{"formula": "TaMnNi2", "sg": "I-4m2", "xc": "r2SCAN with spin-orbit coupling in second variation", "orbital moment of the most magnetic atom in r2SCAN [μB]": -0.026}